First-principles data

brookite TiO2 with 1 Hf for Ti in 16 formula units, stress-free, space group P1 by r²SCAN+rVV10 (remark: not checked against measurements; the brookite cell's phonons weren't tested) -> average Ti–ligand bond length 1.944 Å, effective coordination number (ECN) of titanium 5.8, average Hf–ligand bond length 2.052 Å, effective coordination number (ECN) of hafnium 5.9
monoclinic HfO2 [P2_1/c, #14], Sn-vacancy pair (Sn_Hf–V_O), on O bonded to 3 Hf at 2.08 Å on average, magnetization 0 μB per cell at charge +2 and 1 μB per cell at charge +1, not the lowest-energy form at charge +2 by DD-r²SCAN + one-dimensional multiphonon theory with HSE06 coupling (remark: one charge is never the lowest (negative U); from an extrapolated curve; other routes probably dominate; depends on where the coupling is taken; such values missed their lab check badly, and real capture can be far faster) -> electron capture cross-section σ_n at room temperature via direct multiphonon emission, defect charge q = +2 before capture 6.6e-20 cm²
the gas-phase reaction La(SMe)3 → La(SMe)2 + SMe by r²SCAN-D4//PBE0-D3(BJ) (remark: not checked against measurements) -> BDE at 298 K 367.7 kJ mol⁻¹
SrIrO3(001)/wz-AlN(0001)/SrIrO3(001) heterostructure in short circuit with IrO2 electrode termination at both interfaces, 8 cation planes thick, cubic perovskite SrIrO3 strained to fit the film, single domain, at the interface that the polarization points toward by r²SCAN+rVV10 (remark: not checked against measurements; an electrode reconstructed; an interface reacted) -> Al(film)–Ir(electrode) contacts per unit interface area 12.0 per nm², length of the shortest contact between aluminum in the film and iridium in the electrode 2.41 Å, average Al(film)–Ir(electrode) bond length 2.79 Å, N(film)–Sr(electrode) contacts per unit interface area 1.3 per nm², length of the shortest contact between nitrogen in the film and strontium in the electrode 2.77 Å, average N(film)–Sr(electrode) bond length 2.77 Å
gas-phase Cl⁺ formation via e⁻ + BCl → B + Cl⁺ + 2e⁻ by ωB97M-V//ωB97X-D3(BJ) (remark: not checked against measurements) -> thermochemical threshold at 0 K 18.33 eV
B2 IrAl [Pm-3m] by TASK (remark: not checked against measurements) -> product of bulk resistivity and electron mean free path, ρ₀λ, for constant mean free path 24.2 ×10⁻¹⁶ Ω m²
2H-WSe2 [P6_3/mmc, #194], Zr atom occupying a W lattice site (Zr_W) by DD-RSH-CAM -> ZPL (e⁻ capture at q = -1) 0.76 eV, relaxation energy for electron capture in charge state -1 0.02 eV, luminescence band maximum for radiative capture of an electron by the defect with charge -1 0.74 eV, photoluminescence linewidth at room temperature for recombination of a conduction-band electron with the defect in charge state -1 0.08 eV
amorphous InGaZnO4 with a low mass density of 5.24 g cm⁻³, Ga atom (bonded to 4 O at 1.83 to 1.89 Å), sample 2, generated by quenching, no defect introduced by r2SCAN (remark: such values missed their lab check; a learned potential made the glass) -> C_Q(⁷¹Ga) 11.6 MHz, quadrupolar asymmetry 0.25
a single Mo adatom on Cu(111) with Bi in a quarter of its top layer by transition-state theory on PBEsol with r²SCAN+rVV10's prefactor (remark: not checked against measurements; the adatom is metastable, as it's lower once it enters or rearranges the surface; functionals disagree on its spin; the added element's arrangement is assumed; the prefactor is assumed, and may be tenfold off) -> k_ex per path, adatom ↔ surface atom (T = 25 °C) 0.00080 s⁻¹, k_ex per path, adatom ↔ surface atom (T = 100 °C) 1.0 s⁻¹, k_ex per path, adatom ↔ surface atom (T = 250 °C) 3500 s⁻¹, k_ex per path, adatom ↔ surface atom (T = 400 °C) 320000 s⁻¹
gas-phase dissociative ionization e⁻ + InMePh → InPh⁺ + CH3 + 2 e⁻ by CCSD(T)//ωB97X-D3(BJ) (remark: not checked against measurements) -> thermochemical threshold at 0 K 8.42 eV
adsorbed layer of O atoms on Si-terminated NbSi2(10-12), in-plane cell area 1.53 nm² by optB88-vdW//rev-vdW-DF2 (remark: not checked against measurements; the surface itself rearranges) -> average formation energy per adsorbate with respect to O2 gas, 2.0 adsorbates/nm² -3.98 eV, average formation energy per adsorbate with respect to O2 gas, 5.9 adsorbates/nm² -3.91 eV, average formation energy per adsorbate with respect to O2 gas, 7.8 adsorbates/nm² -3.89 eV, average formation energy per adsorbate with respect to O2 gas, 11.7 adsorbates/nm² -3.88 eV, average formation energy per adsorbate with respect to O2 gas, 13.7 adsorbates/nm² -3.86 eV, average formation energy per adsorbate with respect to O2 gas, 15.6 adsorbates/nm² -3.85 eV
amorphous hydrogenated silicon carbonitride (a-SiCN:H) containing 21 at.% hydrogen (Si46N32C26H28 model), reaction Si-C + H2O → Si-OH + H-C of one molecule with one Si-C bond, one bond selected for low E_product, r = 1.91 Å, θ(Si–C–X) = 84°/114°/122°, nearest neighbors of attacked Si: 2 N and 2 C, of leaving C: 1 H and 3 Si by rev-vdW-DF2 on r²SCAN+rVV10 geometries (remark: the same calculation in r2SCAN+rVV10 missed its lab check on reaction energies; the glass is a bond-switching model; this glass's gap and easiest reactions may be those of defects) -> energy change on reaction, starting from the free gas and the gas-free glass (negative when favoured) -1.62 eV
bare Mo(110), reaction C5H13O2Si* + H2O → C5H14O2Si + OH* at a full inhibitor layer of trimethoxy(propyl)silane (bound by Si(nPr)(OMe)3 → SiC5H13O2* + CH2O* + ½ H2; 2.0 per nm²), 1.54 nm² cell, gas at 10 Pa by transition-state theory on rev-vdW-DF2//r²SCAN+rVV10 (remark: r2SCAN+rVV10 missed its lab check on layers' densities and losses; other bonds change too; the saddle may be that of another motion) -> log10(k_−1/s⁻¹) for the reverse step at 250 °C 7.5
amorphous In-Ga-O with In:Ga = 1:2, Ga atom (neighbours O at 1.80, 1.83, 1.87 and 1.92 Å; nearest metal Ga at 2.93 Å; 1.91 Å from the defect) at an O vacancy (charge +2; the missing O was bonded to 1 In and 2 Ga; nearest metals Ga at 1.7 Å, Ga at 1.9 Å, In at 2.2 Å, In at 3.2 Å and Ga at 3.5 Å) by r2SCAN (remark: not checked against measurements; a learned potential made the glass; without the cell's charged background, about 0.2 eV higher per unit of positive charge; with the core hole its sign may differ) -> initial-state Ga 1s core-level shift (CLS) from the mean Ga binding energy in the defect-free film 0.34 eV, change in the atom's initial-state Ga 1s binding energy on introducing the defect 0.23 eV
O_N in the TiN(001)/a-HfO2/TiN(001) stack with 5.2 excess O per nm², N = 8.6×10¹³ cm⁻², inside the electrode at 4.3 Å from interface 1, first shell of 6 Ti by PBEsol (remark: one site in one model; not checked against measurements) -> formation energy at the Fermi energy of the electrode, using O2 and N2 molecules as chemical potential references -1.49 eV
cyclo[CH(SiH)CHCHCHCH]/CoSi2(111) adsorption system (Si-terminated surface) by rev-vdW-DF2 -> net Bader charge of the adsorbate 0.20 e, change in work function due to adsorption of one adsorbate per 1.12 nm² -0.70 eV, highest adsorbate normal-mode frequency (harmonic approximation) 3138 cm⁻¹
amorphous SiO2 with 4.1 OH per nm², reaction O-H* + RuO4 → O-RuO3(OH)* at a full inhibitor layer of HCOOH (bound by HCOOH + OH* → CHO2* + H2O; 4.1 per nm²), less one molecule per cell,, 1.45 nm² cell by rev-vdW-DF2//r²SCAN+rVV10 (remark: not checked against measurements; one patch of a glass that a learned potential made; the slab has a lower form) -> apparent barrier (transition state vs. separated reactants) 1.14 eV, energy barrier with respect to the adsorbed state 1.63 eV, increase in TS energy caused by the inhibitor, relative to the uninhibited surface, each at its best site 0.43 eV, reaction energy before product desorption, relative to the separated reactants 0.99 eV
gaseous Ru(dmpd), name: (2,4-dimethylpentadienyl)ruthenium by CCSD(T)//ωB97X-D3(BJ) (remark: not checked against measurements) -> IE_v 5.68 eV, adiabatic ionisation potential (AIP) 5.54 eV, vertical electron affinity 0.53 eV, adiabatic electron affinity (EA_a) 0.66 eV, anion VDE 0.71 eV
hydroxylated hexagonal La2O3(0001), with 10.0 OH per nm², butanethiol adsorbed, 1.20 nm² cell by transition-state theory on r²SCAN+rVV10 (remark: not checked against measurements; includes a rearrangement of the surface; the slab has a lower form; the surface has many forms, and lower ones may exist) -> activation energy for molecular desorption from the Arrhenius equation at 250 °C 0.74 eV, base-10 logarithm of the Arrhenius A factor for non-dissociative desorption in s⁻¹ at 250 °C 17.6, log10 of the rate constant for non-dissociative desorption in s⁻¹ at 150 °C 8.7, log10 of the rate constant for non-dissociative desorption in s⁻¹ at 250 °C 10.5, log10 of the rate constant for non-dissociative desorption in s⁻¹ at 350 °C 11.6, log10 of the rate constant for non-dissociative desorption in s⁻¹ at 450 °C 12.4
α-Al2O3 (0001) (hydroxylated, bridging OH: 15.3 nm⁻²), C atom (in CH3AlCl; bonded to 3 H and Al) of the adsorbed product of the step O-H* + AlMe2Cl → O-AlMeCl* + CH4, coverage 0.73 × 10¹⁴ cm⁻² by r²SCAN ΔSCF on r²SCAN+rVV10 geometries (remark: not checked against measurements; the product may have lower forms) -> shift in C 1s binding energy from that of C bonded to 3 H and Al in gas-phase dimethylaluminum chloride (DMAC) -2.70 eV, initial-state part of the C 1s shift (relative to C bonded to 3 H and Al in gaseous AlMe2Cl) -1.78 eV, final-state (screening) part of the C 1s shift (relative to C bonded to 3 H and Al in gaseous AlMe2Cl) -0.92 eV
cyclo[C(CCH3)CHCH(O)CHCH]* + O* → cyclo[C(CCH2)CHCH(O)CHCH]* + OH* on Ru(10-11) by harmonic transition-state theory on RPBE//rev-vdW-DF2 -> log10 of the forward rate constant in site⁻¹ s⁻¹ at 200 °C and unit coverages -2.6, log10 of the forward rate constant in site⁻¹ s⁻¹ at 300 °C and unit coverages 0.1, log10 of the forward rate constant in site⁻¹ s⁻¹ at 400 °C and unit coverages 1.9, lg(k_rev/s⁻¹) at 300 °C, site-normalised, unit coverages 4.2
wurtzite Al0.75Sc0.25N with 16.7% In on the cation sublattice, unstressed, one Al28Sc12In8N48 SQS, uniform polarity inversion across the flat-layer hexagonal state by r²SCAN+rVV10 -> mean anion–cation relative displacement 1.164 Å, path-averaged effective charge of an anion -2.99 e
Cl adatom on Si-precovered tetragonal MoSi2(112) (Si termination plus 16.9 Si adatoms/nm²), in-plane cell area 1.24 nm² by RPBE//rev-vdW-DF2 (remark: the same calculation in rev-vdW-DF2 missed its lab check on clean surfaces; the surface itself rearranges; the layer rearranges into a lower form than its reference; the layer has a lower arrangement that the search missed) -> adsorbate binding energy (negative = attractive) -3.54 eV, shift in adsorption energy vs. the clean surface (positive if weaker) -0.09 eV
clean TiN(100), reaction Hf(NMe2)4 → C8H23HfN4* + H* (by C-H scission, with the H going to the surface's N; Hf(NMe2)4 = tetrakis(dimethylamido)hafnium), A = 1.16 nm², P = 10 Pa by transition-state theory on r²SCAN+rVV10 (remark: this method missed its lab check on sticking probabilities; crowded by its periodic images; the product can fall back, so it assumes a further step that takes 1 s; with estimated vibrations) -> common logarithm of the net per-site reaction rate in s⁻¹ at 150 °C, competition from other reactions ignored -13.1, common logarithm of the net per-site reaction rate in s⁻¹ at 250 °C, competition from other reactions ignored -10.9, common logarithm of the net per-site reaction rate in s⁻¹ at 350 °C, competition from other reactions ignored -9.4, common logarithm of the net per-site reaction rate in s⁻¹ at 450 °C, competition from other reactions ignored -8.4
process WO2Cl2(g) + e⁻ → WOCl2(g) + O⁺(g) + 2e⁻ by PBE0-D3(BJ)//ωB97X-D3(BJ) (remark: not checked against measurements; a ground state's spin is unsure) -> thermochemical threshold at 0 K 20.73 eV
rock salt ZnO with uncompensated vacancies on 6.25% of the O sites, relaxed lattice, Zn48O45 simulation cell by PBEsol (remark: not checked against measurements; an electronic state is unsure) -> lattice constant a 4.256 Å
alpha-Ga2O3 [R-3c, #167], O vacancy, charge state +2, free-carrier scattering neglected, directionally averaged by HSE06 (partly with r²SCAN force constants) + T-matrix and Boltzmann transport (remark: the same calculation in r2SCAN missed its lab check on dopants that give free carriers; the defect's scattering is probably a little low; the change in the bonds probably reaches beyond the atoms calculated; a lower structure may have been missed; this charge state may not be the stable one) -> k_L (300 K, defect conc. 1e17 cm⁻³) 14.7 W/(m·K), phonon heat conductivity for 1 × 10¹⁸ defects per cubic centimetre at room temperature 14.7 W/(m·K), κ_ph (T = 300 K, n_def = 1 × 10¹⁹ cm⁻³) 14.4 W/(m·K), lattice thermal conductivity (LTC) with 1 × 10^20 defects/cm^3 at room temperature 12.6 W/(m·K), phonon thermal conductivity at room temperature and a defect density of 1 × 10²¹ cm⁻³ 7.14 W/(m·K)
self-adatom on the (331) surface of face-centered cubic aluminum, bulk-terminated surface by RPBE + transition-state theory with r²SCAN vibrations (remark: the same calculation in r2SCAN missed its lab check) -> log10 D_defect (cm²/s) at 300 °C, ∥ [-110] -5.8, log10 of the surface-layer thickness–diffusivity product for mass transport (δD, cm^3 s^-1), 100 °C, along [-110] -18.3, log10 of the surface-layer thickness–diffusivity product for mass transport (δD, cm^3 s^-1), 300 °C, along [-110] -15.4, log10 of the surface-layer thickness–diffusivity product for mass transport (δD, cm^3 s^-1), 400 °C, along [-110] -14.6
β-Si3N4 [P63/m], Pt on Si's site, charge -3, spin 1/2, about C1 symmetry, nucleus: Pt with 4 N at 2.00 to 2.28 Å and 1 Si at 2.30 Å, part of the defect and with the most spin by r²SCAN on HSE06 geometries (remark: transition-metal guests' couplings missed their lab check; much of the isotropic part may be the PAW potential's error; the orbital term is left out, and may be large; in a test radical the isotropic part was over 25% off the all-electron value) -> isotropic ¹⁹⁵Pt hyperfine coupling constant A_iso 2483 MHz
one Bi atom on a free-standing 1H-WS2 sheet missing one complete WS_6 trigonal prism, at the site where it adsorbs by r²SCAN+rVV10 -> net atomic charge of Bi from Bader analysis -0.27 e, site-projected moment of Bi (Hirshfeld scheme) 0.02 μ_B, M_tot 1 μ_B, closest Bi–W distance 3.00 Å
H/Si(110) surface, H-covered everywhere but the reaction site, reaction Si2H6(g) → SiH3* + SiH3* (dissociative adsorption) at two bonded surface atoms (bare Si and bare Si), A = 1.25 nm² per surface cell by r²SCAN+rVV10 (remark: this method missed its lab check on barriers) -> activation energy with respect to the adsorbed reactant 0.36 eV, apparent activation energy (TS relative to the separated reactants) -0.11 eV, backward reaction barrier 2.45 eV, max(E_j − E_i) over all states i and later states j of the reaction path 0.36 eV
SiN:H (Si-rich, amorphous, H content 13 at.%, model Si52N56H16), reaction Si-Si + H2O → Si-OH + H-Si of one molecule with one Si-Si bond, at one 2.58 Å bond picked as typical, with the attacked Si bonded to 3 N and 1 Si, and the leaving Si to 3 N and 1 Si at angles of 100°, 117° and 123° to the bond, in the product by r²SCAN+rVV10 (remark: the glass is a bond-switching model; other bonds change too) -> q_Bader(attacked Si) 3.06 e, Bader charge on the leaving Si atom 2.97 e, q_Bader(O of the molecule) -1.42 e, Bader effective charge of the H atom that undergoes transfer -0.66 e